DFT results

[CHGNet 0.3.0 (machine-learned potential)] WC-type MoP: minimum optical phonon frequency ω_min at the Γ point (imaginary modes negative) = 255.9 1/cm